Computed values

C<sub>6</sub>H<sub>15</sub>F<sub>4</sub>NS (space group P-1) by r2SCAN+rVV10 => Bader partial charge averaged over C sites 0.15 e, Bader partial charge averaged over H sites 0.03 e, Bader partial charge averaged over N sites -1.02 e, Bader partial charge averaged over S sites 2.35 e, Bader partial charge averaged over F sites -0.67 e
InTe (space group R3m) by r2SCAN+rVV10 => Bader partial charge averaged over In sites 0.57 e, Bader partial charge averaged over Te sites -0.57 e
Y2Zn2Sn (space group P4/mbm) by r²SCAN => Bader partial charge averaged over Y sites 1.54 e, Bader partial charge averaged over Zn sites -1.02 e, Bader partial charge averaged over Sn sites -1.03 e
NaInGe<sub>2</sub>Cl<sub>6</sub> (space group C2/c) by r2SCAN+rVV10 => Bader partial charge averaged over Na sites 0.90 e, Bader partial charge averaged over In sites 0.82 e, Bader partial charge averaged over Ge sites 1.14 e, Bader partial charge averaged over Cl sites -0.67 e
Mo<sub>4</sub>MnSiB<sub>2</sub> (space group I4/mcm) by r²SCAN => Bader partial charge averaged over Mo sites 0.52 e, Bader partial charge averaged over Mn sites 0.54 e, Bader partial charge averaged over Si sites -0.78 e, Bader partial charge averaged over B sites -0.92 e
Cs<sub>3</sub>Tl<sub>3</sub>PbBr<sub>8</sub> (space group R-3m) by r2SCAN+rVV10 => Bader partial charge averaged over Cs sites 0.84 e, Bader partial charge averaged over Tl sites 0.69 e, Bader partial charge averaged over Pb sites 1.20 e, Bader partial charge averaged over Br sites -0.72 e
LaPdAg (space group Pnma) by r²SCAN => Bader partial charge averaged over La sites 1.48 e, Bader partial charge averaged over Pd sites -1.02 e, Bader partial charge averaged over Ag sites -0.46 e
HfRu<sub>5</sub>Ga<sub>4</sub> (space group P4/mmm) by r²SCAN => Bader partial charge averaged over Hf sites 1.58 e, Bader partial charge averaged over Ru sites -0.72 e, Bader partial charge averaged over Ga sites 0.51 e
Zr6In2Al (space group P-62m) by r²SCAN => Bader partial charge averaged over Zr sites 0.83 e, Bader partial charge averaged over In sites -1.62 e, Bader partial charge averaged over Al sites -1.74 e
SrSnSe<sub>2</sub> (space group Pmn2<sub>1</sub>) by r2SCAN+rVV10 => Bader partial charge averaged over Sr sites 1.50 e, Bader partial charge averaged over Sn sites 0.91 e, Bader partial charge averaged over Se sites -1.20 e
Pt<sub>4</sub>CuZn (space group P4/mmm) by r²SCAN => Bader partial charge averaged over Pt sites -0.27 e, Bader partial charge averaged over Cu sites 0.42 e, Bader partial charge averaged over Zn sites 0.68 e
SrSn<sub>4</sub>(PO<sub>4</sub>)<sub>6</sub> (space group R-3) by r²SCAN => Bader partial charge averaged over Sr sites 1.73 e, Bader partial charge averaged over Sn sites 2.77 e, Bader partial charge averaged over P sites 3.91 e, Bader partial charge averaged over O sites -1.51 e
K<sub>2</sub>Ge<sub>3</sub>Cl<sub>8</sub> (space group C2/m) by r2SCAN+rVV10 => Bader partial charge averaged over K sites 0.87 e, Bader partial charge averaged over Ge sites 1.19 e, Bader partial charge averaged over Cl sites -0.66 e
C20H20Br4I2N4 (space group P-1) by r2SCAN+rVV10 => Bader partial charge averaged over C sites 0.20 e, Bader partial charge averaged over H sites 0.05 e, Bader partial charge averaged over N sites -1.31 e, Bader partial charge averaged over I sites 0.28 e, Bader partial charge averaged over Br sites -0.04 e
BaTiRhP2 (space group #119) by r²SCAN => Bader partial charge averaged over Ba sites 1.35 e, Bader partial charge averaged over Ti sites 1.51 e, Bader partial charge averaged over Rh sites -0.48 e, Bader partial charge averaged over P sites -1.19 e
Sr<sub>2</sub>IrCuC (space group P4/mmm) by r²SCAN => Bader partial charge averaged over Sr sites 1.39 e, Bader partial charge averaged over Ir sites -0.68 e, Bader partial charge averaged over Cu sites -0.88 e, Bader partial charge averaged over C sites -1.22 e
Y5Sn4 (space group P63/mcm) by r²SCAN => Bader partial charge averaged over Y sites 1.48 e, Bader partial charge averaged over Sn sites -1.85 e
Ca<sub>5</sub>MnPb<sub>3</sub> (space group P6<sub>3</sub>/mcm) by r²SCAN => Bader partial charge averaged over Ca sites 1.30 e, Bader partial charge averaged over Mn sites -0.22 e, Bader partial charge averaged over Pb sites -2.09 e
C<sub>14</sub>H<sub>32</sub>B<sub>2</sub>CoO<sub>18</sub> (space group P-1) by r2SCAN+rVV10 => Bader partial charge averaged over Co sites 1.47 e, Bader partial charge averaged over H sites 0.49 e, Bader partial charge averaged over B sites 2.30 e, Bader partial charge averaged over C sites 0.12 e, Bader partial charge averaged over O sites -1.31 e
barium calcium tungsten oxide (Ba<sub>2</sub>CaWO<sub>6</sub>) (space group I4/m) by r²SCAN => Bader partial charge averaged over Ba sites 1.60 e, Bader partial charge averaged over Ca sites 1.57 e, Bader partial charge averaged over W sites 3.13 e, Bader partial charge averaged over O sites -1.32 e
CaFeP<sub>2</sub>O<sub>7</sub> (space group P-1) by r2SCAN+U => Bader partial charge averaged over Ca sites 1.68 e, Bader partial charge averaged over Fe sites 1.56 e, Bader partial charge averaged over P sites 3.88 e, Bader partial charge averaged over O sites -1.57 e
C<sub>12</sub>H<sub>16</sub>N<sub>2</sub>O<sub>5</sub>S (space group P-1) by r2SCAN+rVV10 => Bader partial charge averaged over C sites 0.28 e, Bader partial charge averaged over H sites 0.17 e, Bader partial charge averaged over O sites -1.31 e, Bader partial charge averaged over N sites -1.39 e, Bader partial charge averaged over S sites 3.22 e
La3YO6 (space group Ia-3) by r²SCAN => Bader partial charge averaged over La sites 2.09 e, Bader partial charge averaged over Y sites 2.23 e, Bader partial charge averaged over O sites -1.42 e
CuAgZn6 (space group P-6m2) by r²SCAN => Bader partial charge averaged over Cu sites -0.18 e, Bader partial charge averaged over Ag sites -0.41 e, Bader partial charge averaged over Zn sites 0.10 e